Simulation summary

crystal	space group	system	functional	mean As 3d5/2 core-electron binding energy (CEBE) neglecting final-state effects [eV]	site-to-site spread (max − min) of As 3d5/2 binding energies in the initial-state approximation [eV]
BaYCuAs2	#160	element: As	r2SCAN, initial state alone	39.94	1.47